Simulation summary

Q: What does r2SCAN+rVV10 give for a short-circuited TaN(111)/Hf0.5Zr0.5O2(001)/TaN(111) capacitor with a polar Pca2_1 film and Ta-terminated electrodes (8 cation planes thick, ordered alloy, rock-salt TaN strained to fit the film, abrupt single-domain model, polarization counted from cubic fluorite, with 1/2 O added and 1/2 H added for each outermost cation at its top interface, at the bottom electrode) (remark: this method missed its lab check; an electrode reconstructed; includes any change in the interface's bonding)?
A: The n-type SBH difference between polarization states (away from minus toward the electrode) is -0.79 eV and the effective screening length is -0.054 Å.

Q: What does r2SCAN+rVV10 give for a metal-ferroelectric-metal stack of (111)-oriented Pca2_1 Hf0.5Zr0.5O2 and Pt(111) electrodes at zero bias (6 cation planes thick, ordered alloy, fcc Pt strained to fit the film, abrupt single-domain model, polarization counted from cubic fluorite, with Ta in place of all the outermost cations and 1/2 O added for each outermost cation at its top interface, at the bottom electrode) (remark: this method missed its lab check; an electrode reconstructed; includes any change in the interface's bonding)?
A: The n-type SBH difference between polarization states (away from minus toward the electrode) is -0.08 eV and the effective screening length is -0.012 Å.

Task: estimate the RPBE on r2SCAN+rVV10 geometries result for a short-circuited CoSi2(001)/Hf0.5Zr0.5O2(001)/CoSi2(001) capacitor with a ferroelectric Pca2_1 film and Si-terminated electrodes (8 cation planes thick, ordered alloy, fluorite-type CoSi2 strained to fit the film, abrupt single-domain model, polarization counted from cubic fluorite, with 1/2 N added for each outermost cation at its top interface, at the bottom electrode) (remark: the same calculation in r2SCAN+rVV10 missed its lab check; the electrode is strained by up to 5.1%; includes any change in the interface's bonding).
Answer: n-type SBH difference between polarization states (away from minus toward the electrode) -0.07 eV

Task: estimate the r2SCAN+rVV10 result for a ferroelectric Pca2_1 ZrO2(001) film sandwiched between Mo(110) electrodes under short-circuit conditions (8 cation planes thick, bcc Mo strained to fit the film, abrupt single-domain model, polarization counted from cubic fluorite, with 1/2 O removed and 1/2 F added for each outermost cation at its top interface, at the top electrode) (remark: this method missed its lab check; includes any change in the interface's bonding).
Answer: n-type SBH difference between polarization states (away from minus toward the electrode) -0.24 eV and effective screening length -0.019 Å